Calculated properties

When a shorted capacitor of monoclinic (P21/c) HfO2 (001) between RuAl(110) electrodes (8 cation planes thick, clamped to the polar phase's lattice, twofold axis a along the polar phase's long axis, CsCl-type RuAl strained to fit the film, abrupt single-domain model) is calculated with RPBE on r2SCAN+rVV10 geometries (remark: not checked against measurements), the energy relative to the same capacitor with a polar film is -93 meV per formula unit and the part of the energy relative to the polar capacitor that comes from the two interfaces and the field is -0.16 J/m². We ran RPBE//rev-vdW-DF2 on the reaction Ta(CH3)3(NH)Cl2* → Ta(CH3)3Cl2* + NH* on N-terminated ε-TaN(10-11) (remark: this method puts whole depositions too far uphill) and found that its reaction energy (each species adsorbed separately) is -1.29 eV. When a C atom (in C4H13N2Si; bonded to 3 H and N; one of 4 alike) of the adsorbed product of the step O-H* + SiH(NMe2)3 → O-SiH(NMe2)2* + HNMe2 on hydroxylated m-HfO₂(-111) with 2.3 terminal OH, 2.3 bridging OH and 2.3 H₂O per nm² (surface concentration Γ = 0.76 nm⁻²) is calculated with r2SCAN ΔSCF on r2SCAN+rVV10 geometries (remark: its lab check passed, but had no case like this; the product may have lower forms), the core-level C 1s binding energy (from the vacuum level of the adsorbate-free surface, calibrated to one measured line) is 290.28 eV. When interstitial oxygen in amorphous InGaZnO₄ (at a site where it rests at charge 0 as a peroxide ion, with O bonded to Ga at 1.94 Å, Ga at 2.32 Å, and O bonded to Ga at 1.89 Å, Zn at 2.27 Å, Zn at 2.36 Å) is calculated with r²SCAN (remark: a learned potential made the glass; not checked against measurements, and a related check on crystals missed; a single hole may be bound too weakly; one site in one model), the transition level above valence band (-1/-2) is 0.11 eV.